We ran PBEsol+DMFT at 600 K on Pb2Mn3H2P4O16 (space group P2_1/c, #14) and found that its magnetic ions' share of the states at the poorer edge of that gap is 0.0 %. We ran PBE on AuNaO (space group I4/mmm, #139) and found that its density is 7.37 g/cm³ and its cohesive energy is 3.26 eV/atom.